Calculated properties

rev-vdW-DF2 run on Cl (chlorine) in C2/m finished: energy relative to the I-43m structure = -116.4 meV/atom